1. ScTi₂Ga₄(101) surface in I4/mmm, #139, terminated by 2 Ga, with Ti beneath: r²SCAN surface relaxation Δz of the outer Ga atoms (relative to the slab center, outward positive) -0.07 Å
2. B₀.₉₃₃Mn₀.₀₆₇N in P6₃/mmc, #194, random substitutional alloy: r²SCAN+rVV10 (remark: The cell didn't keep the structure that is given, since its atoms moved up to 1.2 Å from their sites and it was strained by 9%, so its values are those of a distorted form) E_mix 102.2 meV/atom, ΔH_mix/[x(1 − x)] 3.284 eV per shared site, net magnetic spin moment μ_spin 0.00 μ_B/atom, D_calc 2.47 g/cm^3, relative volume deviation from Vegard's law 4.3 %
3. Ca₅VO₆ in C2/m, #12: r²SCAN+U atomic volume 13.1 Å³/atom
4. Ba(OH)₂·H₂O(010) surface in Pmc2₁, #26, OH-terminated, with 2 H beneath: r²SCAN+rVV10 cleavage energy 45.0 meV/Å^2, mean tensile surface stress (τ_11 + τ_22)/2 0.4 N/m
5. weberite-type Gd₃NbO₇ in Cmcm, #63: r²SCAN shortest Nb–O bond length 1.98 Å, shortest Gd–O bond length 2.23 Å
6. Cr5Al8 in R3m, (10-11) surface, ending in Al over 2 Cr: r²SCAN work function Φ 4.34 eV
7. Mg4NiPt3 in I4/mmm, (001) surface, ending in half a plane of NiPt over 2 Mg: r²SCAN E_surf 1.83 J m⁻²
8. KMgP3O9 in P-6c2, C on O's site, site 12l at 0.07 0.41 0.12, in the growth that favours it most: r²SCAN with HSE06 band edges E_f(q = -2, E_F = E_VBM) 12.32 eV
9. YAgS₂(100) surface in Pnma, #62, S-terminated, with Y beneath, from the bulk band edges: r²SCAN electron affinity 3.59 eV
10. Cu₂O in Pn3̄m, #224, nearest-neighbor Hᵢ–Va(Cu) pair: HSE06 binding energy for Fermi energy at mid-gap (energy released on pairing) 2.31 eV
11. Y₃AlO₆ in Cmc2₁, #36, point defect Mg(Al): HSE06 (remark: further charges may be stable) (0/1−) thermodynamic transition level above the valence band edge 0.75 eV, (0/1−) thermodynamic transition level below the conduction band edge 5.33 eV
12. Zn₀.₆₂₂Pb₀.₃₇₈S in F4̄3m, #216, random substitutional alloy: r²SCAN (remark: The cell didn't keep the structure that is given, since its atoms moved up to 1.4 Å from their sites and it was strained by 6%, so its values are those of a distorted form) atomic volume 23.2 Å³/atom
13. Y₅Ge₃ in P6₃/mcm, #193, dilute solid solution of rhodium: r²SCAN (remark: it replaces Ge; with a chemical potential of -2.47 eV for the replaced atom) dissolution energy from the elemental solute -1.36 eV
14. MnOF2 in P21/c, (100) surface, ending in half a plane of O over half a plane of O and F: r²SCAN E_surf 0.28 J m⁻²
15. CsAg5Te3 in P42/mnm, Ni on Ag's site, site 8i at 0.01 0.4 0, in the growth that favours it most: r²SCAN+rVV10 with HSE06 band edges E_f(q = +1, E_F = E_VBM) 0.78 eV, E_f(q = 0, E_F = E_VBM) 0.83 eV, E_f(q = -1, E_F = E_VBM) 1.41 eV
16. CaRu₂As₂(001) surface in I4/mmm, #139, Ca-terminated, with As beneath: r²SCAN work function Φ 2.38 eV
17. β-In₂S₃, point defect Zr(In), Wyck. 16h, x/a = 0, y/b = 0.02, z/c = 0.67, allowed chemical potentials that minimize the defect's E_f: r²SCAN with HSE06 band edges (remark: further charges may be stable) formation energy with the Fermi level at midgap -0.26 eV
18. YSc₃O₆ in Ia3̄, #206, point defect Y(Sc), in the growth environment that most promotes this defect: r²SCAN with HSE06 band edges formation energy with the Fermi level at midgap 0.12 eV
19. hematite (Fe₂O₃), point defect Va(O)⁰, oxygen chemical potential at its upper limit: r²SCAN+U defect formation energy 4.06 eV
20. C16H14N4O6 in P21/c: r²SCAN+rVV10 enthalpy of formation -0.31 eV/atom
21. AgCdInS₃ in Cm, #8, point defect Hᵢ, in the growth environment that most promotes this defect: r²SCAN+rVV10 with HSE06 band edges formation energy with the Fermi level at midgap 0.97 eV
22. LaTi₀.₂₅Rh₀.₇₅O₃ in Pnma, #62, random substitutional alloy: r²SCAN+U atomic volume 12.6 Å³/atom
23. rutile TiO₂ in P4₂/mnm, #136, point defect Mnᵢ: r²SCAN with HSE06 band edges (remark: further charges may be stable) no. of unpaired electrons for defect charge +6 1, no. of unpaired electrons for defect charge +4 3, no. of unpaired electrons for defect charge +2 3, no. of unpaired electrons for defect charge +1 0.00
24. lithiowodginite (LiTa₃O₈), point defect W(Ta), Wyck. 8f, x/a = 0.24, y/b = 0.09, z/c = 0.75: DD-RSH-CAM (1+/0) thermodynamic transition level above the valence band edge 4.42 eV, (1+/0) thermodynamic transition level below the conduction band edge 1.66 eV, (0/1−) thermodynamic transition level above the valence band edge 4.86 eV, (0/1−) thermodynamic transition level below the conduction band edge 1.22 eV, (1−/2−) thermodynamic transition level above the valence band edge 5.37 eV, (1−/2−) thermodynamic transition level below the conduction band edge 0.71 eV
25. Co₂Mn₃O₈(100) surface in Pmn2₁, #31, terminated by Mn (out of MnO), with O (out of MnO) and O beneath: r²SCAN+U E_surf 1.87 J m⁻²
26. Mg₂GaPN₄ in Pmn2₁, #31, point defect Mg(Ga): HSE06 (remark: further charges may be stable) (0/1−) thermodynamic transition level above the valence band edge 0.56 eV, (0/1−) thermodynamic transition level below the conduction band edge 3.49 eV
27. TiCr₂AlC₂ in P6₃/mmc, #194, point defect Va(C)⁰, carbon chemical potential at its upper limit: r²SCAN defect formation energy 1.36 eV
28. zircon-type HfSiO₄, point defect Va(Hf): PBE0 (0/2−) thermodynamic transition level above the valence band edge 2.15 eV
29. beta-MgSO₄(110) surface, O-terminated, with O beneath: r²SCAN calculated surface band gap 5.52 eV
30. CrTi₂Se₆(201̄) surface in C2/m, #12, terminated by 3 Se, with CrTi₂ beneath: r²SCAN+rVV10 E_surf 0.16 J m⁻²
31. C2H4CuN8O2 in P-1, (100) surface, ending in H over 2 N, from the bulk band edges: r²SCAN+rVV10 E_vac − E_VBM 7.09 eV
32. ordered Mg₀.₂₅Hg₀.₅Cd₀.₂₅Te in I4̄2m, #121, point defect Li(Cd), in the growth environment that most promotes this defect: r²SCAN+rVV10 with HSE06 band edges E_f(q = +1, E_F = E_VBM) 0.87 eV, E_f(q = 0, E_F = E_VBM) 0.85 eV, E_f(q = -1, E_F = E_VBM) 0.87 eV